Compound & System & Functional & Remark & Result \\
\hline
La impurity replacing Zr at the 180° DW on (100) in the polar o-phase (Pca2_1) of ZrO$_{2}$ & with the tetragonal pattern reversed and the polar layers in register, charge -1, defect at (0, 0, 0) of the non-polar parent's cell, one defect per 51 Å² of wall & r2SCAN+rVV10 & - & shortest lanthanum bond at the most stable domain-wall position 2.23 Å; La Bader charge at the energetically favoured wall site 2.14 e; shortest bond length of La in the energetically favored domain 2.22 Å; La Bader charge in the more stable domain 2.14 e \\
amorphous Al$_{2}$O$_{3}$ with 7.2×10¹⁴ OH/cm² & MoCl5 adsorbed on a full inhibitor layer of (dimethylamino)trimethylsilane (bound by SiMe3(NMe2) + H* → SiC3H9* + C2H7N; 2.7 per nm²), 1.11 nm² surface unit cell, gas-phase pressure of 10 Pa & transition-state theory on r2SCAN+rVV10 & not checked against measurements; one patch of a glass that a learned potential made; the slab has a lower form; with estimated vibrations & log₁₀ of the equilibrium fractional surface coverage of the undissociated molecule at 400 °C, reactions excluded -8.5 \\
Si(110) surface with all other sites capped by H & band of the Ge-H stretch of GeH bonded to Ge and two Si (one mode per cell) at the reacting site before the step GeH3* → GeH* + H2(g) (at two bonded surface atoms (Ge-GeH3 and Ge-H)), lateral cell size 1.3 nm² & PBEsol & not checked against measurements & IR intensity per cell with the field normal to the surface 8.4 km/mol \\
bare Cu(111) & reaction C5HF6O2* + H2 → Hhfac + H* at a full inhibitor layer of hexafluoroacetylacetone (enol) (bound by Hhfac → C5HO2F6* + ½ H2; 2.7 per nm²), 1.48 nm² cell & r2SCAN+rVV10 & this method missed its lab check on layers' densities and losses & ΔE, separated reactants → adsorbed products -0.22 eV; overall reaction energy, separated reactants to separated products 0.77 eV; ΔE$_{r}$ for non-interacting reactants going to non-interacting products, with the surface annealed 0.66 eV; E$_{des}$ of the gaseous product 0.99 eV \\
GaN & complex of an O dopant on a N site and F in an interstitial position, charge +1, spin 1/2, about C1 symmetry, nucleus: O with 4 Ga at 1.94 to 2.14 Å, part of the defect, 3.91 Å from the atom with the most spin & PBEsol on HSE06 geometries & this charge is never the stable one & ¹⁷O A$_{iso}$ 0.43 MHz; uniaxial hyperfine constant b of the oxygen-17 nucleus (A∥ = a + 2b) -0.50 MHz; C$_{Q}$(¹⁷O) -2.24 MHz; Voronoi atomic spin population ρ 0.002 electrons \\
amorphous In-Ga-Zn oxide (In:Ga:Zn = 1:1:2) & Ga atom (bonded to 4 O; 2.25 Å from the defect) at interstitial H (charge -1; as a hydroxyl; nearest metals Ga at 2.3 Å, Zn at 2.4 Å, Zn at 2.5 Å, Ga at 2.6 Å and In at 2.8 Å) & r²SCAN & not checked against measurements; a learned potential made the glass; metals trap two of the electrons, and in HSE06 such forms are almost never as stable as charge +1; includes a lasting rearrangement of the glass; without the cell's charged background, about 0.2 eV higher per unit of positive charge; with the core hole its sign may differ & Ga 1s binding energy shift in the initial-state approximation, relative to the Ga mean in the pristine film 0.16 eV; Ga 1s binding energy shift without final-state effects, relative to the same atom in the absence of the defect 0.23 eV \\
the reaction TiI4* → TiI3* + I* on Si-terminated C49-TiSi2(021) (axes a < c < b) & - & optB88-vdW//rev-vdW-DF2 & this method puts whole depositions too far uphill; the surface itself rearranges & energy of reaction with all species adsorbed separately -0.51 eV \\
Cl-doped β-Ga$_{2}$O$_{3}$ (C2/m, 1.11% of O sites substituted, 6.3×10²⁰ cm⁻³) & periodic array of neutral dopants, site beside 3 Ga (1 of them tetrahedral), at the undoped r2SCAN lattice & r²SCAN & not checked against measurements & average linear lattice expansion if the cell were free to relax 0.346 %; lattice strain along a if the cell were freed 0.309 %; lattice strain along b if the cell were freed 0.303 %; lattice strain normal to a and b if the cell were freed 0.427 %; linear lattice strain per unit dopant concentration 5.46 Å³; calculated strain-induced band-gap shift (dopant lattice strain only) -0.083 eV \\
gas-phase reaction GaH2(nPr) → GaH2 + nPr & - & a collision-limit estimate on r2SCAN-D4//PBE0-D3(BJ) & not checked against measurements & log10 of the upper-bound first-order rate constant (s⁻¹) in the high-pressure limit at 200 °C -11.7; log10 of the upper-bound first-order rate constant (s⁻¹) in the high-pressure limit at 300 °C -6.4; log10 of the upper-bound first-order rate constant (s⁻¹) in the high-pressure limit at 400 °C -2.7 \\
neutral O atom interacting with a neutral V atom in vacuum & state: lowest found, energy reference: free atoms & scalar-relativistic MP2 & not checked against measurements & interaction energy ΔE$_{int}$ at 0.9 Å 33.09 eV; interaction energy ΔE$_{int}$ at 1 Å 16.46 eV; interaction energy ΔE$_{int}$ at 1.1 Å 6.263 eV; interaction energy ΔE$_{int}$ at 1.2 Å -0.164 eV; interaction energy ΔE$_{int}$ at 1.3 Å -3.994 eV; interaction energy ΔE$_{int}$ at 1.4 Å -5.985 eV \\
amorphous 2:2:1 indium-gallium-zinc oxide & O atom (of a hydroxyl; neighbours Ga at 1.89 Å (which has 4 O), Zn at 2.15 Å (5 O); H at 0.967 Å; 0.97 Å from the defect) at interstitial H (charge +1; as a hydroxyl; nearest metals Ga at 2.3 Å, Zn at 2.6 Å, Ga at 2.9 Å, In at 3.1 Å and Ga at 3.2 Å), 1 eV broadening, energies calibrated against the measured ZnO peak & r2SCAN with a full core hole & such values missed their lab check; a learned potential made the glass; includes a lasting rearrangement of the glass & oxygen K-edge photoabsorption onset (defined by σ reaching 0.25 Mb) 533.34 eV; centre of gravity of the oxygen K-edge X-ray absorption spectrum over 528–548 eV 539.26 eV; E$_{peak}$ (O K-edge XAS, peak 1 of 2) 535.9 eV; O K-edge NEXAFS peak energy (2nd peak out of 2) 539.5 eV \\
gaseous CCl2BrI & name: bromodichloroiodomethane & ωB97M-V without VV10//ωB97X-D3(BJ) & not checked against measurements & static isotropic electronic polarizability α$_{iso}$ 14.3 Å³ \\